Within r2SCAN, the (21-30) face of hexagonal GdInO3 (gadolinium indate) [No. 185] is found to have a surface energy of 1.12 J m⁻².

The (100) face of monoclinic Ag2GeS3 [No. 14] was studied in r2SCAN, where its surface energy equals 0.28 J m⁻².

Within r²SCAN+rVV10, the (10-11) surface of Ag3SbTe3 [R-3] is found to have a surface energy of 0.38 J m⁻².

The (0001) face of rhombohedral BrSb2Te [No. 166] was studied in r²SCAN+rVV10, where its surface energy equals 0.14 J m⁻².

Within r²SCAN+rVV10, the (01-12) face of rhombohedral F6InP [No. 148] is found to have a surface energy of 0.19 J m⁻².

Within r2SCAN, the (211) face of tetragonal SbTi2Zr [No. 131] is found to have a surface energy of 1.37 J m⁻².

The (010) face of monoclinic Al2BeN4Si [No. 7] was studied in r²SCAN+rVV10, where its surface energy equals 2.08 J m⁻².

The (10-1) surface of Mg4GeN4 [P-1] was studied in r2SCAN, where its surface energy equals 1.50 J m⁻².

The (10-11) face of rhombohedral Ge5Mn12 [No. 155] was studied in r2SCAN, where its surface energy equals 1.36 J m⁻².

Within r²SCAN+rVV10, the (10-11) face of C3Nb4Si MAX phase is found to have a surface energy of 2.41 J m⁻².

The (111) face of tetragonal Ag3O4Sb [No. 91] was studied in r2SCAN, where its surface energy equals 0.73 J m⁻².

Within r2SCAN, the (10-14) face of rhombohedral CaSTeZn [No. 160] is found to have a surface energy of 0.40 J m⁻².